Computed values

At the DFT-r2SCAN level, vacancy-mediated migration of Ti in OsAl in Pm-3m, #221 (replacing aluminum, with an aluminum-site vacancy as its partner) (remark: not checked against measurements; activation energies built on it missed their lab check) shows a 3D migration barrier of 4.58 eV and a highest saddle-point energy for solute jumps, relative to the most stable solute–vacancy pair of 4.58 eV.
According to r2SCAN on r2SCAN+rVV10 geometries, a surface Hf atom (bonded to 4 F and 4 O; 2.2 Å below the adsorbate-free surface's top heavy atom) beside intact adsorbed CF3COOH on HfO2(-111) (monoclinic, fluorinated, F coverage 18.3 nm⁻²) (surface coverage 0.76 nm⁻²) (remark: the surface is metastable, as it has a lower form; a bond of the surface opens) has an atoms-in-molecules (AIM) charge on Hf in the ground state of 2.73 e and an atoms-in-molecules (AIM) charge on Hf with the core vacancy present and its charge counted of 2.93 e.
At the PBEsol ΔSCF on r2SCAN geometries level, the S_C-S_C associate in 4H-SiC (4H polytype, charge 0, on the C site with 4 Si at 1.89 Å and the C site with 4 Si at 1.88 to 1.90 Å, atom: S with 4 Si at 2.17 to 2.54 Å, part of the defect) (remark: such values missed their lab check, which had only other elements) shows a S 2p core-level shift with respect to S_C in the +2 charge state of -1.44 eV.
According to RPBE//r2SCAN+rVV10, the ligand transfer F* + CF3COOH → CF3COO* + HF, which hands CF3COO to a top Zn atom (originally bonded to 4 F and 1 O) on fluorinated wurtzite ZnO (10-10) surface with an F coverage of 11.9 nm⁻² (1.34 nm² surface cell) (remark: not checked against measurements; the product has a lower form; the surface is metastable, as it has a lower form) has an energy change of reaction, separated reactants to products after desorption of 0.24 eV and a desorption energy (E_des) of the gas-phase product of 0.10 eV.
According to DFT-PBEsol, calcium-doped tetragonal ZrO2 (space group P42/nmc) with Ca on 6.25% of its cation sites and compensating vacancies on 3.12% of its O sites (0% biaxial strain relative to the polar phase's (001) plane, lowest-energy orientation for this phase, one Zr30Ca2O62 SQS cell) (remark: not checked against measurements; the tetragonal cell is distorted, and is tetragonal only on average) has a mean high-frequency relative permittivity of 5.40.
At the RPBE on rescaled r2SCAN geometries level, a freestanding [110]-oriented nanowire, 0.63 nm in diameter, of Ru2Al3 in I4/mmm, #139 (10 atoms per unit cell, composition Al6Ru4) (remark: not checked against measurements) shows a formation energy per atom relative to the parent bulk crystal at 0 K of 1.183 eV atom⁻¹ and an excess energy normalized by the nominal surface area at 0 K of 2.15 J m-2.
At the HISS level, an O vacancy holding one H in amorphous In-Y oxide (In:Y = 5:1) (mean value over the sites) (remark: a learned potential made the glass; not checked against measurements; some of its traps are shallow in r2SCAN, and may ionise in a larger cell) shows an E_CBM - E(+/−) of -0.45 eV and a trap depth below EC of the (+1/-1) level, after any downhill migration hop in each charge state of -0.51 eV.
According to DFT-r2SCAN, the recoil ejection of H from the surface of HCl/Ge(100) at a coverage of 4.7 HCl per nm² (starting from the clean p(2×2) buckled-dimer surface) (H recoil perpendicular to and away from the surface, site 0.50 Å below the outermost atom, 1 H–Ge surface bond, cell area 1.28 nm², 0 K) (remark: this method missed its lab check on differences between elements' cohesive energies) has a neutral H removal energy at frozen geometry of 3.25 eV.
At the r2SCAN+rVV10 level, cation–anion codoped Pca2₁ HfO2 (La on 3.12% of cation sites, H on 1.56% of anion sites) (0 GPa, Hf31LaO63H quasirandom supercell, single configuration) shows an average Born effective charge of La of 4.18 e, an average Born effective charge of Hf of 5.19 e, an average Born effective charge of O of -2.61 e and an average Born effective charge of H of -0.93 e.
At the rev-vdW-DF2//r2SCAN+rVV10 level, the etch step (*N)2(*NH)SiCl + Cl2(g) → (*N)(*NH)SiCl2 + *NCl (Cl2 breaking the Si-N back bond (to *N)) on β-phase Si3N4 (0001) surface functionalized with NH2 at 6.0 groups/nm² and NH at 6.0 groups/nm² (1.50 nm² surface cell) (remark: not checked against measurements) shows a ΔE_ads prior to reaction (< 0 when bound) of -0.76 eV, a product energy minus the sum of the isolated reactant energies of 2.82 eV and a reaction energy from separated reactants to product at the most favorable site found of 2.36 eV.
At the r2SCAN+rVV10 level, monolayer MgCl2 on monolayer PtSe2 (parallel, AbC BcA stacking) (stacking listed bottom to top, anions in uppercase, layers strained to a common in-plane lattice constant) (remark: not checked against measurements) shows a VBM vs. upper vacuum level (at 0.12 of Γ→M) of -5.762 eV, a layer 1 contribution to the VBM (layers counted from the bottom) of 100 %, a layer 2 contribution to the VBM (layers counted from the bottom) of 0.00 %, a CB minimum w.r.t. the vacuum above the top surface (k at 0.44 of Γ→M) of -4.209 eV, a fraction of the CBM state localized on layer 1 from the bottom of 99 % and a fraction of the CBM state localized on layer 2 from the bottom of 1 %.
According to ωB97M-V//r2SCAN+rVV10, the ligand transfer Cl* + Zn(CH3)2 → CH3* + ZnCl(CH3), which hands CH3 to a top Cu atom (originally bonded to 3 Cl) on (110) CuCl surface (1.60 nm² surface cell) (remark: not checked against measurements; the product has a lower form; the whole slab distorted, so it may not be the real surface) has an energy change of reaction, separated reactants to products after desorption of 1.22 eV and a desorption energy (E_des) of the gas-phase product of 1.36 eV.
According to r2SCAN+rVV10, Al-doped polar orthorhombic Hf0.75Zr0.25O2 (Pca2₁) with Al on 6.25% of cation sites and charge-compensating vacancies on 1.56% of O sites (0 GPa, Hf23Zr7Al2O63 quasirandom supercell, single configuration) (remark: not checked against measurements) has a mean high-frequency relative permittivity of 4.70.
At the rev-vdW-DF2 level, the step HCOOH* → HCOO* + H* on DMPD-precovered Ru(10-15) (1.2 DMPD/nm²) (1.69 nm² cell, dmpd: 2,4-dimethylpentadienyl) (remark: this method missed its lab check on clean surfaces' barriers; any barrier to entering the layer is left out) shows an apparent activation barrier, referenced to the gas-phase reactant of -0.88 eV.
At the r2SCAN ΔSCF on HSE06 geometries level, an N atom (bonded to 3 Si at 1.77 to 1.81 Å; 4.6 Å from the defect's centre; 5.2 Å into the amorphous Si3N4 from the other interface) at an N vacancy (charge 0; spin moment 1 μB; 6.2 Å into the amorphous Si3N4 from the interface) in a stack of SiO2/Si3N4 interface (remark: atoms' shifts narrowly missed their lab check; one small model of the interface; the mean of any spin-split line) shows a core-level shift (CLS) of N 1s from its mean binding energy inside the pristine (defect-free) amorphous Si3N4 of 0.49 eV.
According to transition-state theory on PBEsol with r2SCAN+rVV10's prefactor, a single Al adatom at an A step (with a square microfacet) of Ir(111) (remark: the same calculation in r2SCAN+rVV10 missed its lab check on barriers) has a hopping rate per path for step descent at 25 °C of 1.1e+09 s⁻¹, a hopping rate per path for step descent at 100 °C of 5.9e+09 s⁻¹, a hopping rate per path for step descent at 250 °C of 4e+10 s⁻¹ and a hopping rate per path for step descent at 400 °C of 1.1e+11 s⁻¹.
According to DFT-r2SCAN, B transport along the coincidence interface of Rh(111) with β-Si3N4(0001) (25:3 lattice match, 30° rotation, strains of 2% and 2% in Si3N4) (remark: this method missed its lab check; an idealized interface) has a sum of migration energy along [-101] and any defect formation energy of 1.40 eV, a sum of migration energy along [1-21] and any defect formation energy of 1.40 eV, a minimum activation energy over directions, referenced to bulk diffusion of -0.77 eV and a segregation-corrected activation energy difference, Qgb + E_seg − Q_bulk (easiest direction) of -1.65 eV.
According to DFT-r2SCAN, an In atom (bonded to 6 O; 3.30 Å from the defect) at an O vacancy holding one H (charge +1; as H on metal; the missing O was bonded to 4 In; nearest metals In at 2.3 Å, In at 2.4 Å, In at 2.5 Å, In at 2.5 Å and In at 3.0 Å) in In2O3 in the amorphous state (remark: not checked against measurements; a learned potential made the glass; without the cell's charged background, about 0.2 eV higher per unit of positive charge; with the core hole its sign may differ) has an initial-state In 1s binding energy relative to the average for indium in the defect-free film of 0.02 eV and an initial-state In 1s core-level binding energy shift relative to the same atom in the defect-free structure of -0.10 eV.
At the r2SCAN+rVV10 on rescaled PBEsol geometries level, the non-close-packed step running along [11-2] on the (111) surface of Pt in Fm-3m, #225 (vicinal model: unreconstructed (354), single-height steps, terrace width = 11.1 Å) (remark: such dipoles came out smaller than the few measured ones) shows a step dipole moment per repeat unit (positive when it reduces the work function) of 0.285 D.
According to PBEsol on HSE06 geometries, Si on Hf's site next to interstitial H in HfZrO4 in Pc (polar orthorhombic phase, Hf and Zr in alternate (001) planes, charge 0, spin 1/2, about C1 symmetry, nucleus: Zr with 7 O at 2.09 to 2.31 Å, 3.3 Å from the atom with the most spin) (remark: this charge is never the stable one; the isotropic part is numerically unsure by about 3 MHz; the isotropic part lacks core polarization) has an isotropic component of the ⁹¹Zr hyperfine tensor of -6.29 MHz.
At the TASK on r2SCAN geometries level, heavily doped AlAs (F-43m) with 3.12% substitution of As by C ([C] = 6.8×10²⁰ cm⁻³) (regularly spaced neutral dopants, constrained to the pristine r2SCAN cell, no SO coupling) (remark: not checked against measurements) shows a number of valence-band holes per acceptor of 1.
At the r2SCAN+rVV10 level, the band of the bend of OH bonded to Si (mixed with the Si-O stretch of OH bonded to Si; motion of the slab's own bonds; one mode per cell) on Si0.5Ge0.5(100) decorated with OH on each dimer's Si atom and H on its Ge atom, zigzag along the row (cell area 1.2 nm²) (remark: one random arrangement of the alloy) shows a contrib. of named motion to band of 41 %.
According to DFT-PBEsol, randomly placed Ti atoms on W sites in W in Im-3m (3.0 per 100 lattice sites) has a density of 19.3 g cm⁻³ and a ΔV/V0 vs. the defect-free crystal with equal site count (uncertainty ≥ 0.5 percentage points) of -0.2 %.
According to r2SCAN+rVV10, a MoS2 6-layer with stacking sequence AbA/BcB/AbA/CaC/BcB/CaC (registry given bottom first, anions in caps) (remark: not checked against measurements) has an average electrostatic potential at the atoms of layer 5 relative to those of layer 4 (layers numbered from the bottom) of 55.1 mV, an interlayer electron transfer from layer 4 up to layer 5 of -1.78 ×10¹² cm⁻², an average electrostatic potential at the atoms of layer 6 relative to those of layer 5 (layers numbered from the bottom) of -61.5 mV and an interlayer electron transfer from layer 5 up to layer 6 of 1.80 ×10¹² cm⁻².